First-principles data

* reaction Co(iPr-dad)* → Co* + iPr-dad* on Co/Si-terminated CoSi2(110), iPr-dad: 1,4-diisopropyl-1,4-diazabutadiene: harmonic transition-state theory on optB88-vdW//rev-vdW-DF2 (remark: the same calculation in rev-vdW-DF2 missed its lab check on barriers; no saddle was found on the path) log10 of the forward rate constant in s⁻¹ (200 °C) 8.5, log10 of the forward rate constant in s⁻¹ (300 °C) 9.4, log10 of the forward rate constant in s⁻¹ (400 °C) 10.1, log10 of the backward rate constant in s⁻¹ (300 °C, per site at unit coverages) 7.0